DFT results

Crystal & Symmetry & Method & Size of the Al NMR quadrupolar coupling CQ [MHz] & Al NQR frequency ν_NQR (highest line) [MHz] \\
\hline
Ti4Ga5Al intermetallic & No. 83 & r2SCAN meta-GGA & 10.8 & 3.25 \\